{"compound": "Li2 O6 Ti1 W1", "space_group": "R3, rhombohedral", "system": "[0001] axis strained uniaxially by -2.4%", "method": "HSE", "calculated Eg [eV]": 4.2}
{"compound": "MgZn3Se4", "space_group": "R3m", "method": "DFT-LDA", "E_f [eV atom⁻¹]": -0.8}